DFT results

Formula & Symmetry & Case & Method & Remark & Result \\
\hline
amorphous In-Ga-Zn-O (In:Ga:Zn = 2:1:2) & - & O atom (bonded to 1 In and 2 Zn; 3.58 Å from the defect) at an O vacancy holding one H (charge +1; as H on metal; the missing O was bonded to 2 In and 1 Zn; nearest metals In at 2.1 Å, Zn at 2.5 Å, Zn at 2.6 Å, In at 2.7 Å and Zn at 3.2 Å) & DFT-r2SCAN & not checked against measurements; a learned potential made the glass; without the cell's charged background, about 0.2 eV higher per unit of positive charge; with the core hole its sign may differ & initial-state ΔBE(O 1s) vs. the O mean in the defect-free film -0.20 eV; initial-state contribution to the O 1s binding energy shift, referenced to the same atom with no defect present 0.30 eV \\
beta-Ga$_{2}$O$_{3}$ & - & titanium-vacancy pair (Ti$_{\mathrm{Ga}}$–V$_{\mathrm{O}}$), CN(Ga site) = 6 O at 2.00 Å on average, CN(O site) = 3 Ga at 1.87 Å on average, total moment 0 μ_B in the +1 charge state and 1 μ_B in the 0 charge state & DFT-HSE06 & the pair isn't bound at some charges; such barriers missed their lab check, and real ones can be far lower & height of the crossing point above the initial-state minimum in the configuration coordinate diagram, electron capture at q = +1 0.01 eV; E$_{b}$ (Marcus), electron capture, q = +1 0.01 eV \\
Si–Si cleavage step in silicon wet etching by aqueous OH⁻ with N(CH$_{3}$)$_{4}$⁺ (cluster model SiH$_{2}$(OH)-SiH$_{3}$) & - & with 3 extra water molecules treated explicitly, 1 mol L⁻¹ preassembled etchant, via an associative pathway & ωB97M-V/SMD//B3LYP-D4 & this method missed its lab check & Gibbs energy change ΔG for forming the prereaction complex from the separated reactants at 25 °C -22.4 kJ/mol; Gibbs free energy of the first transition state (Si-O bond formation) relative to the separated reactants at 25 °C 30.7 kJ/mol; Gibbs free energy at 25 °C of adduct intermediate Int1 referenced to the infinitely separated reactants -0.2 kJ/mol; free energy of the Si–Si cleavage transition state TS2 at 25 °C relative to the reactants at infinite separation 11.1 kJ/mol; G(INT2) − G(separated reactants) at 25 °C (bond broken, new group on the center) -20.6 kJ/mol; Gibbs free energy of TS3 (H transfer) relative to the separated reactants at 25 °C -20.0 kJ/mol \\
the aqueous cleavage of the Si-N bond of Si(NH2)3-NH2 (a cluster model of silicon nitride) by acid hydrolysis with H3O⁺ & - & 4 further explicit waters, etchant at 1 mol/L, an alternative to the lowest path found, associative path & ωB97M-V/SMD//B3LYP-D4 & this method missed its lab check; a structure keeps a stray imaginary mode; ωB97M-V's Si-N barriers are far below those from measured etch rates & Gibbs free energy barrier at 25 °C (largest rise from the reactants or any preceding minimum) 37.9 kJ/mol \\
Hf interstitial in a-WSi$_{2}$ & - & largest-void insertion with ionic relaxation, mean of the per-site values & DFT-r2SCAN & a learned potential made the glass & Hf Bader charge at the local minimum 1.49 e; volume of the Bader basin of Hf at its resting site 13.2 Å3; magnetic moment of Hf at rest (not at a saddle point) 0 μB; nearest-neighbor distance of Hf in the relaxed structure 2.63 angstrom \\
the reaction AlH3(N(CH3)3)* → AlH3* + N(CH3)3* on Al/Co-terminated CoAl(110) precovered with 6.6 Cl per nm² & - & 0.91 nm² cell & r2SCAN+rVV10//rev-vdW-DF2 & the same calculation in rev-vdW-DF2 missed its lab check on clean surfaces' barriers; no saddle was found on the path; the slab's lower magnetic state isn't used & E$_{max}$ of the proposed path vs. gas-phase reactant -1.98 eV \\
diamond (C) & - & aluminum-carbon pair (Al$_{\mathrm{C}}$–C$_{\mathrm{i}}$), charge -2, Cs symmetry, local vibrational mode: the 2nd highest of 5 found about its light atoms & PBEsol at r2SCAN's lattice & the defect has a further local mode, which wasn't calculated & harmonic frequency 1596 cm^-1 \\
Al3Zr & I4/mmm & interstitial N next to a vacancy of Al, vacancy on the 4c Al site, D023 structure & DFT-PBEsol & not checked against measurements & formation energy above that of the most favorable N site, at the Al-rich extreme where the formation energy of a native defect falls to zero 1.78 eV; formation energy above that of the most favorable N site, at the Zr-rich extreme where the formation energy of a native defect falls to zero 0.34 eV; relative formation energy of N (most stable site = 0) at chemical potentials midway between the two limits 0.77 eV \\
MoO$_{2}$I$_{2}$* dissociation to MoOI$_{2}$* + O* on CO/Mo(110) with 10.7 CO species/nm² & - & 1.12 nm² of surface per periodic cell & harmonic transition-state theory on optB88-vdW//rev-vdW-DF2 & the same calculation in rev-vdW-DF2 missed its lab check on clean surfaces' barriers; the layer rearranges into a higher form than its reference, and a lower one may exist; the saddle has no imaginary mode on a rigid slab; may be too fast, as any rise to the separated fragments isn't counted & log10(k$_{1}$/s⁻¹), forward step, T = 200 °C 4.7; log10(k$_{1}$/s⁻¹), forward step, T = 300 °C 6.1; log10(k$_{1}$/s⁻¹), forward step, T = 400 °C 7.1 \\
4H-SiC & P63mc & Al on C's site, 4H polytype, hexagonal (h) C site, charge +3, 2 unpaired electrons, Al relaxed off the site, like an interstitial beside a vacancy, no free-carrier scattering, 1e20 defects/cm³, averaged over directions & PBEsol (partly with r2SCAN force constants) + T-matrix and Boltzmann transport & the same calculation in r2SCAN missed its lab check on dopants that give free carriers; the defect's scattering is probably a little low; leaves out scattering by the defect's spin or reorientation; from a small supercell, whose images affect the defect strongly & phonon thermal conductivity at 300 K with mean free paths limited to 20 nm by boundary scattering 20.2 W/m·K; phonon thermal conductivity at 300 K with mean free paths limited to 100 nm by boundary scattering 36.3 W/m·K; phonon thermal conductivity at 300 K with mean free paths limited to 1000 nm by boundary scattering 55.6 W/m·K \\
ZrSi2 & Cmcm & Ru migration by the vacancy mechanism, on Zr's site, paired with a vacancy of Zr, axes c < a < b, rich limits set by the pure elements or spontaneous vacancies, ignoring other compounds & RPBE on r2SCAN geometries & the same calculation in r2SCAN missed its lab check; diffusion in real samples may be far faster & Zr-rich activation energy for diffusion via equilibrium vacancies 6.36 eV; Si-rich activation energy for diffusion via equilibrium vacancies 4.70 eV \\
7.5 HCl/nm² adsorbed on hydroxylated monoclinic ZrO$_{2}$(001) with an initial bridging-OH coverage of 7.5 nm⁻² & - & removal of one surface atom as ZrCl4(g), simulation cell with a 1.07 nm² cross-section parallel to the surface & RPBE//r2SCAN+rVV10 & not checked against measurements; a rebuilt layer, which a real surface needn't reach; an upper bound & energy of removal at the most favourable site found, using surface ligands where any are needed -0.45 eV \\
MgZn$_{3}$Se$_{4}$ & P$\bar{4}$3m, #215 & rhenium incorporated on the zinc sublattice, ordered structure, atoms exchanged with the bulk elements & rev-vdW-DF2 with HSE06 band edges & not checked against measurements & E$_{form}$ (E$_{F}$ at midgap) 4.55 eV; stable charge state q at midgap E$_{F}$ 1 e \\
decomposition of surface-bound Ir(CH$_{2}$CHCH$_{2}$)$_{3}$ to surface-bound Ir(CH$_{2}$CHCH$_{2}$)$_{2}$(CH$_{2}$CCH$_{2}$) and H on Ir(111) with 5.0 coadsorbed O atoms per nm² & - & 1.61 nm² of surface per periodic cell & RPBE//rev-vdW-DF2 & any barrier to entering the layer is left out & saddle-point energy with respect to the gaseous reactant 0.77 eV \\
wurtzite BeO & P63mc & interstitial As, charge +3 & DFT-r2SCAN & - & nearest-neighbor As–Be distance 2.11 angstrom; As–Be stretching force constant for the nearest Be atom 9.0 eV/Å² \\
gas-phase ligand exchange Sb(N(CH3)2)3 + Zn(C2H5)2 → Sb(N(CH3)2)2(C2H5) + Zn(N(CH3)2)(C2H5) & - & - & r2SCAN-D4//ωB97X-D3(BJ) & not checked against measurements & ΔH‡ (298 K, singlet path, vs. separated reactants) 30.1 kJ/mol \\